L21 HfCo2Al, neutral vacant cobalt site (VCo), 32 atoms per supercell, pure elements as reference
functional: MACE-MPA-0 (machine-learned potential)
formation energy: 1.15 eV

Na3PoF (Pm-3m), neutral vacant sodium site (VNa), 40 atoms per supercell, pure elements as reference
functional: PET-MAD-S 1.6 (machine-learned potential)
formation energy: 1.25 eV

Ga3AlP2Sb2 (C2), neutral Ga-on-Sb antisite, 32-atom cell, from the pure elements
functional: LDA
remark: doubtful: it includes the strain energy of another functional's geometry
formation energy: 1.63 eV

SbSe (C2/m), neutral Se interstitial, 36-atom cell, Sb-rich
functional: PBEsol+D3
remark: doubtful: it includes the strain energy of another functional's geometry
formation energy: 0.20 eV

Sc10As3Se3 (P-62m), neutral vacant selenium site (VSe), 32 atoms per supercell, pure elements as reference
functional: MS-PBEl
remark: doubtful: it includes the strain energy of another functional's geometry
formation energy: 4.06 eV

Ba2PdSe (R-3m), neutral Pd vacancy, 28-atom cell, from the pure elements
functional: r²SCAN
formation energy: 0.59 eV

LiZrNiIn (F-43m), neutral vacant indium site (VIn), 32 atoms per supercell, pure elements as reference
functional: r2SCAN+rVV10
formation energy: 4.64 eV

K2SnSeTe (P-1), neutral Sn-on-Se antisite, 30-atom cell, from the pure elements
functional: PBEsol+D3(BJ)
remark: doubtful: it includes the strain energy of another functional's geometry
formation energy: 3.01 eV

ordered Si0.5Ge0.5O2 (Cmmm), neutral vacant oxygen site (VO) (next to 2 Ge and 1 Si), 24 atoms per supercell, pure elements as reference
functional: PBEsol
formation energy: 4.80 eV

Ru4Ir5 (I4/mmm), neutral Ir vacancy (next to 6 Ir and 6 Ru), 27-atom cell, Ru-rich
functional: PBEsol
remark: doubtful
formation energy: 2.81 eV

Zr3Nb5C4N4 (P1), neutral C-on-N antisite (site 2 of 4), 32-atom cell, from the pure elements
functional: r2SCAN+SOC
remark: doubtful: it includes the strain energy of another functional's geometry
formation energy: 1.81 eV

CoPd2Ni9 (P4/mmm), neutral vacant nickel site (VNi) (site 2 of 4), 48 atoms per supercell, pure elements as reference
functional: r²SCAN
formation energy: 1.19 eV